First-principles data

formula; symmetry; case; method; calculated smallest direct gap [eV]
rhombohedral Sn2GeSi; R3m; biaxially strained by +1.2% in the (0001) plane; PBE0; 0.424